First-principles data

r2SCAN+rVV10 run on melt-quenched amorphous Si64C17N11O8 (at.%, mass density 2.235 g cm⁻³) (remark: a learned potential made the glass; this method failed its lab check; its conductivities tend to be low) finished: Allen–Feldman thermal conductivity κ_AF at room temperature = 0.698 W/m-K, 300 K thermal diffusivity = 0.417 mm²/s